First-principles data

Compound, Case, Method, Remark, Result
non-crystalline Ga-Zn oxide of metal composition Ga:Zn = 5:1, "Ga atom (bonded to 4 O; to 5 O without the defect; 3.91 Å from the defect) at an O vacancy holding one H (charge -1; as H on metal; the missing O was bonded to 3 Ga; nearest metals Ga at 1.8 Å, Ga at 1.8 Å, Ga at 1.9 Å, Zn at 3.6 Å and Ga at 3.6 Å)", r²SCAN, such values missed their lab check; a learned potential made the glass; metals trap two of the electrons, quadrupole coupling C_Q of ⁷¹Ga -22.5 MHz; field-gradient asymmetry η 0.24
amorphous In-Ga-Zn oxide (In:Ga:Zn = 1:4:1), "Ga atom (bonded to 4 O; 3.94 Å from the defect) at interstitial H (charge +1; as a hydroxyl; nearest metals Ga at 2.4 Å, In at 2.7 Å, Ga at 3.0 Å, Zn at 3.1 Å and Ga at 3.4 Å)", r²SCAN, such values missed their lab check; a learned potential made the glass, quadrupole coupling C_Q of ⁷¹Ga 17.1 MHz; field-gradient asymmetry η 0.79
non-crystalline In-Ga oxide of metal composition In:Ga = 1:5, "Ga atom (bonded to 4 O; 3.68 Å from the defect) at an O vacancy (charge +2; the missing O was bonded to 1 In and 2 Ga; nearest metals Ga at 2.4 Å, Ga at 2.6 Å, In at 2.6 Å, In at 3.0 Å and Ga at 3.1 Å)", LAK on r²SCAN geometries, "such values missed their lab check; a learned potential made the glass; includes a lasting rearrangement of the glass; the sign means little, as η is near 1", quadrupole coupling C_Q of ⁷¹Ga -28.0 MHz
amorphous phase of In-Ga-Zn-O with 1:2:1 cation stoichiometry, "Ga atom (neighbours O at 1.82, 1.87, 1.99, 2.01 and 2.03 Å; nearest metal In at 3.12 Å; 2.8 Å from the defect) at interstitial H (charge +1; as a hydroxyl; nearest metals Zn at 2.3 Å, In at 2.4 Å, Ga at 2.6 Å, In at 2.6 Å and Ga at 2.8 Å)", HSE06 on r²SCAN geometries, such values missed their lab check; a learned potential made the glass, quadrupole coupling C_Q of ⁷¹Ga -21.5 MHz; field-gradient asymmetry η 0.56
amorphous In-Ga oxide (In:Ga = 3:1), "Ga atom (bonded to 5 O at 1.85 to 2.28 Å), defect-free, quenched sample 6", LAK on r²SCAN geometries, "such values missed their lab check; a learned potential made the glass; the sign means little, as η is near 1", quadrupole coupling C_Q of ⁷¹Ga 17.8 MHz
amorphous phase of In-Ga-Zn-O with 2:1:1 cation stoichiometry, "Ga atom (neighbours O at 1.86, 1.91, 1.96 and 1.97 Å; H at 1.79 Å; nearest metal Zn at 2.88 Å; 1.7 Å from the defect) at an O vacancy holding two H (charge +2; as one H on metal and a hydroxyl; the missing O was bonded to 1 In, 2 Ga and 1 Zn; nearest metals Ga at 1.7 Å, Zn at 2.0 Å, In at 2.2 Å, Ga at 2.9 Å and In at 3.8 Å)", HSE06 on r²SCAN geometries, such values missed their lab check; a learned potential made the glass, quadrupole coupling C_Q of ⁷¹Ga 29.1 MHz; field-gradient asymmetry η 0.06
amorphous Ga2O3, "Ga atom (bonded to 4 O; 3.80 Å from the defect) at interstitial H (charge -1; as a hydroxyl; nearest metals Ga at 2.5 Å, Ga at 2.5 Å, Ga at 2.7 Å, Ga at 3.2 Å and Ga at 3.2 Å)", LAK on r²SCAN geometries, such values missed their lab check; a learned potential made the glass; metals trap two of the electrons, quadrupole coupling C_Q of ⁷¹Ga 16.4 MHz
non-crystalline In-Ga oxide of metal composition In:Ga = 1:2, "Ga atom (bonded to 4 O at 1.80 to 1.89 Å), melt-quench model no. 5, without defects", LAK on r²SCAN geometries, such values missed their lab check; a learned potential made the glass, quadrupole coupling C_Q of ⁷¹Ga -17.6 MHz
non-crystalline Ga-Zn oxide of metal composition Ga:Zn = 1:5, "Ga atom (bonded to 4 O; 3.85 Å from the defect) at an O vacancy holding one H (charge +1; as H on metal; the missing O was bonded to 1 Ga and 3 Zn; nearest metals Ga at 1.8 Å, Zn at 2.1 Å, Zn at 2.6 Å, Zn at 2.8 Å and Ga at 3.2 Å)", r²SCAN, such values missed their lab check; a learned potential made the glass, quadrupole coupling C_Q of ⁷¹Ga 33.8 MHz; field-gradient asymmetry η 0.67
amorphous phase of In-Ga-Zn-O with 1:1:2 cation stoichiometry, "Ga atom (neighbours O at 1.91, 1.92, 1.95 and 1.96 Å; H at 1.66 Å; nearest metal Ga at 3.17 Å; 1.66 Å from the defect) at interstitial H (charge -1; as H on metal; nearest metals Ga at 1.7 Å, In at 1.9 Å, Zn at 2.8 Å, Zn at 2.9 Å and Zn at 3.2 Å)", r²SCAN, such values missed their lab check; a learned potential made the glass; usually not the lowest form at this charge, quadrupole coupling C_Q of ⁷¹Ga -15.4 MHz; field-gradient asymmetry η 0.61
non-crystalline In-Ga oxide of metal composition In:Ga = 1:1, "Ga atom (neighbours O at 1.81, 1.89 and 1.91 Å; H at 1.61 Å; nearest metal In at 2.97 Å; 1.61 Å from the defect) at an O vacancy holding one H (charge -1; as H on metal; the missing O was bonded to 3 In and 1 Ga; nearest metals Ga at 1.9 Å, In at 2.4 Å, In at 2.6 Å, In at 2.7 Å and In at 3.1 Å)", LAK on r²SCAN geometries, "such values missed their lab check; a learned potential made the glass; it may ionize in a larger cell; metals trap two of the electrons, and in HSE06 such forms are almost never as stable as charge +1; includes a lasting rearrangement of the glass", quadrupole coupling C_Q of ⁷¹Ga 31.0 MHz; field-gradient asymmetry η 0.73
non-crystalline Ga-Zn oxide of metal composition Ga:Zn = 1:1, "Ga atom (bonded to 4 O at 1.80 to 1.86 Å), melt-quench model no. 5, without defects", LAK on r²SCAN geometries, such values missed their lab check; a learned potential made the glass, quadrupole coupling C_Q of ⁷¹Ga -9.7 MHz
non-crystalline In-Ga oxide of metal composition In:Ga = 2:1, "Ga atom (with a share of the trapped electrons; neighbours O at 1.83, 1.88 and 1.90 Å; nearest metal In at 2.95 Å; 2.68 Å from the defect) at an O vacancy holding one H (charge -1; as H on metal; the missing O was bonded to 4 In; nearest metals In at 2.1 Å, In at 2.2 Å, In at 2.3 Å, In at 2.4 Å and Ga at 2.7 Å)", LAK on r²SCAN geometries, "such values missed their lab check; a learned potential made the glass; it may ionize in a larger cell; metals trap two of the electrons, and in HSE06 such forms are almost never as stable as charge +1", quadrupole coupling C_Q of ⁷¹Ga 16.9 MHz; field-gradient asymmetry η 0.15
amorphous phase of In-Ga-Zn-O with 2:3:1 cation stoichiometry, "Ga atom (bonded to 5 O; 2.64 Å from the defect) at an O vacancy holding two H (charge +2; as one H on metal and a hydroxyl; the missing O was bonded to 2 In and 2 Ga; nearest metals Ga at 1.9 Å, Ga at 2.4 Å, In at 2.5 Å, In at 3.0 Å and In at 3.4 Å)", HSE06 on r²SCAN geometries, such values missed their lab check; a learned potential made the glass, quadrupole coupling C_Q of ⁷¹Ga 17.9 MHz
amorphous phase of In-Ga-Zn-O with 3:1:1 cation stoichiometry, "Ga atom (bonded to 4 O; 3.03 Å from the defect) at an O vacancy with one H 3.6 Å away (charge -1; as H on metal; the missing O was bonded to 3 In; the metals nearest to the vacant site are Ga at 1.7 Å, In at 1.7 Å, In at 2.3 Å, In at 3.1 Å and In at 3.1 Å)", HSE06 on r²SCAN geometries, "such values missed their lab check; a learned potential made the glass; it may ionize in a larger cell; metals trap two of the electrons, and in HSE06 such forms are almost never as stable as charge +1; the sign means little, as η is near 1", quadrupole coupling C_Q of ⁷¹Ga -15.7 MHz
amorphous Ga-Zn oxide (Ga:Zn = 2:1), "Ga atom (bonded to 4 O at 1.83 to 1.90 Å) (the highest in coupling of 3 such), defect-free, quenched sample 6", LAK on r²SCAN geometries, such values missed their lab check; a learned potential made the glass, quadrupole coupling C_Q of ⁷¹Ga 13.1 MHz